{"formula": "hydroxylated (-111) face of monoclinic-phase HfO2 bearing 2.3 terminal and 2.3 bridging OH groups per square nanometer", "case": "O atom (in C9H21O3Ti; bonded to C and Ti) of the adsorbed product of the step O-H* + Ti(OiPr)4 → O-Ti(OiPr)3* + iPrOH, coverage 0.76 × 10¹⁴ cm⁻²", "xc": "r2SCAN on r2SCAN+rVV10 geometries", "remark": "the product may have lower forms", "Bader charge of O (ground state) [e]": -1.16, "Bader charge of O (with the core hole, counting its charge) [e]": -0.70, "adsorbate's gain of Bader electrons with the core hole (which overstates the charge transfer)": 0.27}